First-principles data

Ge2SnSi3N8 (Pm) was studied in GLLB-SC, where its calculated E_gap equals 4.28 eV.
Within GGA-PBE, the (11-20) surface of w-BN (P6_3mc, #186) (5.1 Å film) is found to have a CBM depth below vacuum of 2.63 eV. As measured, BN (cubic, F-43m) has an electron affinity of -0.3 eV.